First-principles data

Crystal  Space group  System  Method  Remark  Surface formation energy [J/m²]
CrB-type LaGa(100) surface  #63  d_slab = 8.9 Å  r²SCAN  -  1.07
Hf5C4N(100) surface  #12  d_slab = 9.4 Å  PET-MAD-S 1.6 (machine-learned potential)  -  4.30
CaMgIn(10-10) surface  #189  d_slab = 13.8 Å  HSE06  doubtful: it includes the strain energy of another functional's geometry  0.87
PtPdIn(010) surface  #12  d_slab = 4.1 Å  HSE06  doubtful: it includes the strain energy of another functional's geometry  1.43
Ag2In  Pnma  (010) surface, 4.2 Å film  r²SCAN  -  0.74
B3N2As  I-4m2  (100) surface, 4.2 Å film  PBEsol  -  1.06
Ca2PtPd(110) surface  #225  d_slab = 7.3 Å  HSEsol  doubtful: it includes the strain energy of another functional's geometry  0.90
MnPd3Ga2(110) surface  #123  d_slab = 4.4 Å  PET-OMat-S (machine-learned potential)  -  0.91
Mn3Co(0001) surface  #194  d_slab = 3.9 Å  HSE06  doubtful: it includes the strain energy of another functional's geometry  3.05
La5In3  I4/mcm  (100) surface, 12.7 Å film  r²SCAN  -  0.95
La3AgO6  P2/m  (110) surface, 12.7 Å film  PBEsol  -  0.70
Pd2AuIn2(100) surface  #127  d_slab = 11.1 Å  WC  doubtful: it includes the strain energy of another functional's geometry  1.50
Mg2GeO4 (magnesium orthogermanate)  #55  (010) surface, d_slab = 18.0 Å  PBEsol  -  1.35
Ti6In2N(10-10) surface  #164  d_slab = 20.4 Å  HSE12s  doubtful: it includes the strain energy of another functional's geometry  1.74
CrMoAs2  Pmc21  (010) surface, 6.2 Å film  HSE06  doubtful: it includes the strain energy of another functional's geometry  2.39
LaYP2(10-10) surface  #166  d_slab = 10.6 Å  r²SCAN+SOC  doubtful: it includes the strain energy of another functional's geometry  1.73